Simulation summary

1. YScAg [I4mm, #107]: r²SCAN calculated band gap 0.00 eV
2. ZnMn3Cr8S16 [R3m]: r²SCAN calculated band gap 1.33 eV
3. Y₅Ge₂O₁₂ [C2/m, #12]: HSE06 calculated band gap 0.00 eV
4. NaAcMo₂O₈ [I-4, #82]: HSE06 calculated band gap 5.17 eV
5. PdTa₃S₆ [P6₃/mcm, #193]: HSE06 calculated band gap 0.00 eV
6. C₂₀H₁₀N₄O₄ [Cmce, #64]: HSE06 calculated band gap 2.51 eV
7. Ba₃InPu₂O₉ [P-3m1, #164]: HSE06 calculated band gap 1.41 eV
8. Ce(OH)₂F [P2₁/m, #11]: HSE06 calculated band gap 3.77 eV
9. NaSrTaS₄ [P2₁/m, #11]: HSE06 calculated band gap 3.17 eV
10. Sc8C3P2 [C2/m]: r²SCAN calculated band gap 0.00 eV
11. Mn₂CuZn₁₂ [Pmmm, #47]: r²SCAN calculated band gap 0.00 eV
12. PaMoO₅ [C2/c, #15]: r²SCAN calculated band gap 0.27 eV
13. Sr₁₂Ga₆Al [Im-3, #204]: r²SCAN calculated band gap 0.00 eV
14. ErNiSn [Pnma]: r²SCAN (remark: 4f levels left out) calculated band gap 0.00 eV
15. Rb₃Pd₂O₆ [R-3, #148]: r²SCAN calculated band gap 0.00 eV
16. KF·2H₂O [Pmc2₁, #26]: GW (G₀W₀@r²SCAN) calculated band gap 9.91 eV